{"formula": "Ba2InAlSe5(010) surface", "sg": "Cmc2_1", "case": "terminated by In over Se, from the bulk band edges", "xc": "r2SCAN+rVV10", "CBM depth below vacuum [eV]": 4.32}
{"formula": "AsSe2(110) surface", "sg": "C2/m", "case": "terminated by As over Se, from the bulk band edges", "xc": "r2SCAN+rVV10", "CBM depth below vacuum [eV]": 4.50}
{"formula": "CsNbN2", "sg": "Fd-3m", "case": "(110) surface, ending in half a plane of N over CsNbN, from the bulk band edges", "xc": "HSE06 hybrid DFT", "CBM depth below vacuum [eV]": 0.52}
{"formula": "Ca4TiN4(101) surface", "sg": "P-1", "case": "terminated by Ca over CaN, from the bulk band edges", "xc": "HSE06 hybrid DFT", "CBM depth below vacuum [eV]": -0.14}